Computed values

| crystal | symmetry | case | theory | remark | result |
|---|---|---|---|---|---|
| Cr adatom at a close-packed Pt(100) step | - | - | r2SCAN+rVV10 | this method missed its lab check on barriers | migration barrier along the step bottom, by hopping 0.574 eV; step-edge crossing barrier for a downward hop, referenced to the adatom at the upper edge 0.993 eV; E_a for step descent by exchange (initial state at the upper step edge) 0.706 eV |
| gaseous silicon tetrabromide (SiBr4) | - | Si atom (bonded to 4 Br), isolated-molecule calculation | all-electron r2SCAN ΔSCF on r2SCAN+rVV10 geometries | - | ΔBE(Si 2p3/2) vs. gas-phase SiH₄ (reference Si bonded to 4 H) 2.33 eV |
| amorphous InZnO_x (In/Zn = 1/3) | - | O atom (neighbours Zn at 1.91 Å (which has 3 O), Zn at 1.98 Å (4 O), Zn at 2.10 Å (4 O), In at 2.36 Å (5 O); 2.61 Å from the defect) at an O vacancy (charge 0; the missing O was bonded to 2 In and 2 Zn; nearest metals Zn at 1.8 Å, In at 2.2 Å, In at 2.2 Å, Zn at 2.4 Å and Zn at 3.1 Å), convolved with a 1 eV broadening function, energies calibrated on the observed peak of ZnO | LAK with a full core hole on r2SCAN geometries | not checked against measurements; a learned potential made the glass; it may ionize in a larger cell | O K-edge XANES peak height (absolute cross section, peak 1 of 3) 0.87 Mb; absolute height of the 2nd of 3 peaks in the oxygen K-edge absorption spectrum 0.89 Mb; absolute height of the 3rd of 3 oxygen K-edge absorption peaks 0.56 Mb |
| gas-phase reaction of W(CO)₅ with GeH₄ giving the oxidative-addition product WH(GeH₃)(CO)₅ | - | - | ωB97M-V//ωB97X-D3(BJ) | this method missed its lab check on transition metals' reaction enthalpies; a species has a lower, rearranged form | enthalpy change from reactants to products at 298 K -78.9 kJ/mol; free enthalpy of reaction Δ_rG at 100 °C and 1 bar -30.8 kJ/mol; free enthalpy of reaction Δ_rG at 200 °C and 1 bar -17.5 kJ/mol; free enthalpy of reaction Δ_rG at 300 °C and 1 bar -4.4 kJ/mol; free enthalpy of reaction Δ_rG at 400 °C and 1 bar 8.6 kJ/mol |
| ZrSi₂ | Cmcm | anti-site disordering, long-range order parameter S = 0.76, with 1 fully ordered and 0 fully disordered | r2SCAN on PBEsol geometries | the lattice partly rebuilt itself on relaxing | estimated relative weight of Zr states in the Fermi-level PDOS 70 %; estimated relative weight of Si states in the Fermi-level PDOS 30 % |
| hexagonal La₂O₃ | P3̄m1 | Zn_La defect, charge -2, spin 1/2, about Cs symmetry, nucleus: O with 5 La at 2.38 to 2.90 Å, 3.13 Å from the atom with the most spin, mean of 3 alike | HSE | this charge is never the stable one | p-orbital spin population in the atom's PAW sphere 0.018 electrons |
| MoN | Pnma | dissolved Zr, rich limits set by the pure elements or spontaneous vacancies, ignoring other compounds | r²SCAN | this method missed its lab check; the perfect host can distort, which makes this less sure; this route is in doubt | activation energy for Mo-vacancy-mediated diffusion at equilibrium under Mo-rich conditions, referenced to the most stable site 3.57 eV; equilibrium activation energy Q for diffusion via Mo vacancies in the N-rich limit, measured from its lowest-energy site 2.54 eV |
| Ni₃Al | Pm3̄m | Pᵢ migration, pathway passes through substitutional P on the Ni site, with the Ni atom kicked out | r2SCAN + harmonic transition-state theory | not checked against measurements; run without spin, though r2SCAN would give the crystal moments; most of the impurity would be trapped at vacancies, so a measured diffusivity would be lower | log10 diffusivity (m²/s, T = 100 °C) -28.8; log10 diffusivity (m²/s, T = 400 °C) -18.4; log10 diffusivity (m²/s, T = 800 °C) -13.6; activation energy for diffusion from the Arrhenius slope at 400 °C 1.73 eV; log10 D_0 (D_0 in m²/s, T = 400 °C) -5.5 |
| low quartz (SiO₂) | - | Mg_Si-Cuᵢ pair, charge +2, spin 3/2, about C1 symmetry, nucleus: O with 1 Si at 1.68 Å and 1 Mg at 1.95 Å, with the most spin | DD-PBE0 on HSE06 geometries | - | ¹⁷O Fermi contact term -18.8 MHz; ¹⁷O anisotropic HFCC A_aniso (A∥ = A_iso + 2A_aniso) -45.5 MHz; ¹⁷O quadrupole coupling constant -15.7 MHz; local spin population from Voronoi analysis 0.920 electrons |
| an In vacancy near the interface of pseudomorphic In0.5Ga0.5As on InP(001) | - | 6.7 Å into the InP from interface 1, at a site bonded to 4 P | HSE | one site in one model; a metastable level; this method missed its lab check | E_t − E_v (-2/-3), In₀.₅Ga₀.₅As 0.48 eV; distance below the In₀.₅Ga₀.₅As CBM of the Fermi level at which charge states -2 and -3 have equal formation energy 0.04 eV; E_t − E_v (-2/-3), InP 0.94 eV; distance below the InP CBM of the Fermi level at which charge states -2 and -3 have equal formation energy 0.38 eV |
| ScF3(100) at its sixfold site | - | reaction Sc* + TMEDA(g) → Sc(TMEDA)* (TMEDA = tetramethylethylenediamine) at a top Sc atom (originally bonded to 6 F), 1.62 nm² cell | RPBE//r2SCAN+rVV10 | not checked against measurements | reaction energy of ligand uptake -0.56 eV |
| Sc-doped tetragonal (P42/nmc) HfO₂ with Sc on 12.5% of cation sites and compensating vacancies on 3.12% of O sites | - | coherent with the (111) plane of the polar phase at +2% biaxial strain, in its own most stable orientation, one SQS supercell (Hf₂₈Sc₄O₆₂) | DFT-LDA | the same calculation in r2SCAN+rVV10 missed its lab check; the tetragonal cell is distorted, and is tetragonal only on average | relative energy with respect to the ferroelectric Pca2_1 film -13.9 meV per formula unit |
| amorphous Ga-Zn oxide (Ga:Zn = 1:2) | - | Zn atom (bonded to 4 O; 2.85 Å from the defect) at interstitial H (charge -1; as H on metal; nearest metals Zn at 1.6 Å, Zn at 1.7 Å, Ga at 2.5 Å, Zn at 2.9 Å and Zn at 2.9 Å) | r²SCAN | such values missed their lab check; a learned potential made the glass; usually not the lowest form at this charge; includes a lasting rearrangement of the glass | ⁶⁷Zn quadrupolar coupling constant C_Q 24.3 MHz; quadrupole asymmetry parameter η 0.35 |
| first-order saddle point on the gas-phase ligand-exchange pathway from MoO₂F₂ + SiH(CH₃)₃ to MoH(O)₂F + SiF(CH₃)₃ | - | on the S = 0 spin surface | ωB97X-D3(BJ) | - | unsigned imaginary frequency ν_i 174 1/cm; length of the extra molybdenum-silicon bond connecting the two reaction partners 3.05 Å; Mayer bond index of the additional Mo–Si bond joining the two reactants 0.19; sum of Hirshfeld charges on the atoms of the first reactant -0.15 e |
| Al(CH₃)Cl₂ adsorbed on Al/Cu-terminated η2-CuAl (001) (b < c < a axis convention) | - | - | detailed balance with unit sticking on optB88-vdW//rev-vdW-DF2 | the same calculation in rev-vdW-DF2 missed its lab check on binding energies | log10 of the desorption rate constant in s⁻¹ at 200 °C -4.5; log10 of the desorption rate constant in s⁻¹ at 300 °C -0.8; log10 of the desorption rate constant in s⁻¹ at 400 °C 1.8 |
| gas-phase dissociative electron attachment e⁻ + Y(NH2)(OEt)2 → Y(OEt)2⁻ + NH2 | - | - | CCSD(T)//ωB97X-D3(BJ) | not checked against measurements | E_th (thermochemical, 0 K) 3.08 eV |
| H-covered Si(111) (one H on each first-layer Si) after incorporating 5.2 HCl units per nm² of surface | - | recoil ejection of SiHCl2 from the surface, 1.15 nm² cell, 0 K, one simulation of a 4.954 eV kick along the outward normal to the whole SiHCl₂ unit, which is anchored by 1 Si-Si bond and whose Si sits 2.82 Å below the top atom | r2SCAN molecular dynamics | - | potential energy change at 18.39 fs 0.63 eV; potential energy change at 35.99 fs 1.21 eV; potential energy change at 57.99 fs 1.91 eV; potential energy change at 86.59 fs 3.13 eV; potential energy change at 126.19 fs 4.07 eV; potential energy change at 220.79 fs 3.21 eV |
| InGaZnO₄ with an amorphous structure | - | reaction Ga-O + NH3 → Ga-NH2 + H-O of one molecule with one Ga-O bond, at a representative 1.84 Å Ga–O bond, with the attacked Ga coordinated by 4 O, and the leaving O by 2 Ga and 1 Zn at 115° and 122° to that bond | r2SCAN on r2SCAN+rVV10 geometries | barely checked against measurements; a learned potential made the glass; other bonds change too; probably about 0.2 eV too low, to judge by coupled cluster on molecules; the search is unsure in glasses with a metal; the attacked bond doesn't fully break; includes a lasting rearrangement of the glass | reaction barrier measured from the free molecule and the empty glass 2.27 eV |
| interstitial H near the interface of amorphous HfO2 on amorphous Al2O3 | - | 1.9 Å into the amorphous Al2O3 from interface 1, bonded to 1 O at charge +1, bonded to 2 Al at charge -1 | HISS | one site in one model; a metastable level in HSE06; the H stays a proton, with its electrons on the stack's own atoms; not converged with the cell's size; the same calculation in HSE06 missed its lab check | thermodynamic transition level ε(0/-1) relative to the valence band maximum of amorphous HfO₂ 2.90 eV |
| tetragonal (P42/nmc) Hf0.5Zr0.5O2 with Y on 6.25% of the cation sites and Cl on 3.12% of the anion sites | - | stress-free, one quasi-random Hf15Zr15Y2O62Cl2 cell | r2SCAN+rVV10 | not checked against measurements; the tetragonal cell is distorted, and is tetragonal only on average | shortest pseudocubic lattice parameter 5.126 Å; median of the three pseudocubic lattice parameters 5.129 Å; longest edge of the pseudocubic cell 5.266 Å |
| SiCl₃I* dissociation to SiCl₃* and I* on NiSi(010) with mixed Ni/Si termination (indexed with b < a < c) | - | - | RPBE//rev-vdW-DF2 | the reactant is unbound in this method, so this means little | energy barrier for the surface reaction from the adsorbed initial state 0.53 eV |
| H interstitial near the HfSiO₄–Si(001) interface | - | 4.1 Å into the amorphous HfSiO4 from interface 2, the lower (001) face of Si against HfSiO4, bonded to 1 O at charge +1, bonded to 1 Hf + 1 Si at charge -1 | TASK | one site in one model; shallow levels aren't counted; includes a wider rearrangement of the stack | equilibrium charge state at E_F = E_VBM of Si 1 e; defect charge state with the Fermi level at the Si conduction band edge -1 e |
| InSb model cluster In(OH)₂(H₂O)-SbH₂ at the third transition state of its indium–antimony bond cleavage by HBr in aqueous medium | - | 3 further explicit waters, etchant at 1 mol/L, its parts already together, a path on which the metal first binds the new group; at this point: In-Sb breaks | ωB97M-V/SMD//B3LYP-D4 | - | Wiberg bond index (WBI) for the In-Sb bond to the departing group 0.26; central In atomic charge (IAO) 1.35 e; q_IAO(leaving Sb) 0.44 e |
| reaction Co(EtCp)2(g) + 2 SiH3N(CH3)2(g) → CoSi2(s) + 2 cyclo[C(CCH2)CHCHCHCH](g) + 2 CH3NCH2(g) + 7 H2(g) | - | - | r2SCAN+rVV10//rev-vdW-DF2 | this method missed its lab check, putting depositions too far uphill | reaction energy without zero-point or thermal corrections 8.16 eV; reaction free energy ΔG(T = 200 °C, p_i = 1 bar for each gas) 1.95 eV; reaction free energy ΔG(T = 300 °C, p_i = 1 bar for each gas) 0.91 eV; reaction free energy ΔG(T = 400 °C, p_i = 1 bar for each gas) -0.14 eV |